DFT results

HSE06-D3(BJ)//r2SCAN+rVV10 predicts that the reaction O-H* + HfCl4 → O-HfCl3* + HCl at a full inhibitor layer of 1,3-diisopropylimidazol-2-ylidene (bound by IiPr + H* → C9H17N2*; 0.7 per nm²) on a-SiO2 (4.1 OH/nm²) (cell footprint 1.45 nm²) (remark: not checked against measurements; one patch of a glass that a learned potential made; the slab has a lower form) has a ΔE‡ relative to the separated reactants of -1.30 eV, an activation barrier relative to the adsorbed state of 1.22 eV, a ΔETS = ETS(with inhibitor) − ETS(without inhibitor), best site on each surface of -0.57 eV, a ΔE, separated reactants → adsorbed products of -2.31 eV and a ΔE, separated reactants → separated products of -1.91 eV.